Computed values

We ran PBEsol on NiSi2 on Si, type A, Pd first, doped to 2.5 × 10²⁰ cm⁻³ and found that its interface separation work (W$_{sep}$) is 2.20 J/m^2.